Computed values

We ran HSE on a Ga vacancy with added H near the interface of amorphous SiO2 on amorphous InGaZnO4 (2.6 Å into the a-InGaZnO4 from interface 1) (remark: one site in one model; shallow levels aren't counted; includes a wider rearrangement of the stack) and found that its stable charge state at the VBM of amorphous InGaZnO4 is 3 e and its stable charge state at the CBM of amorphous InGaZnO4 is -2 e.